First-principles data

When a random alloy of GdV0.125Al0.875O3 (Pnma) is calculated with r2SCAN+U, the heat of mixing is 6.0 meV atom⁻¹, the alloy interaction parameter is 0.275 eV per shared site, the spin magnetisation per atom is 1.35 μB/atom, the calculated density is 7.42 g/cc and the relative volume deviation from Vegard's law is 0.2 %.
When a random solid solution of Ca0.1Ba0.9MoO4 (I4_1/a, no. 88) is calculated with r2SCAN, the heat of mixing is 7.8 meV atom⁻¹, the alloy interaction parameter is 0.517 eV per shared site, the calculated density is 4.86 g/cc and the relative volume deviation from Vegard's law is 0.1 %.
When a random solid solution of LaPt1.5Ru0.5 (Fd-3m, no. 227) is calculated with r2SCAN, the heat of mixing is -39.1 meV atom⁻¹, the alloy interaction parameter is -0.313 eV per shared site, the spin magnetisation per atom is 0.00 μB/atom, the calculated density is 13.6 g/cc and the relative volume deviation from Vegard's law is -0.4 %.
We ran r2SCAN on a random solid solution of GaAs0.893P0.107 (P6_3mc, no. 186) and found that its heat of mixing is 2.3 meV atom⁻¹, its alloy interaction parameter is 0.049 eV per shared site, its calculated density is 5.17 g/cc and its relative volume deviation from Vegard's law is 0.0 %.